Simulation summary

Q: What does DFT (r2SCAN) give for Au2 Ge1 Sb1 [Pmmn]?
A: The imaginary part of the interband dielectric function at 3 eV is 9.5 and the imaginary part of the interband dielectric function at 5 eV is 6.1.